{"compound": "HfMoCN", "space_group": "P31m, #157", "system": "W atom occupying a Mo lattice site (W_Mo) (3-fold site), on 1 of 9 sublattice sites", "method": "HISS", "density of states within about 0.4 eV of the Fermi energy [states/eV per atom]": 0.291}
{"compound": "TaS2", "space_group": "R-3m", "method": "rev-vdW-DF2", "density of states within about 0.4 eV of the Fermi energy [states/eV per atom]": 0.455}
{"compound": "MgY6Ru5", "space_group": "C2/m", "system": "Pd substituting for Ru (site 3 of 3), 1 in 10", "method": "HSE12s", "density of states within about 0.4 eV of the Fermi energy [states/eV per atom]": 0.436}
{"compound": "L12 TiRh₃", "system": "Ru atom occupying a Ti lattice site (Ru_Ti), on 1 of 8 sublattice sites", "method": "DFT-PBEsol", "density of states within about 0.4 eV of the Fermi energy [states/eV per atom]": 0.834}